Al5GaN6 (P3m1) by DFT-PBE (remark: doubtful: it includes the strain energy of another functional's geometry) → ΔHf -1.3 eV/atom